Within r2SCAN+rVV10, H2 adsorbed on amorphous HfO2 with 6.7 OH per nm², carrying the product of O-H* + RuO4 → O-RuO3(OH)* (surface cell area 1.19 nm²) (remark: one patch of a glass that a learned potential made) is found to have a change in the cell's dipole moment on adsorption (positive if its positive end points outward) of 0.01 e Å, a zero-point correction to the adsorption energy of 0.05 eV and a harmonic entropy of adsorption (250 °C, 1 bar) of -70 J/(mol K).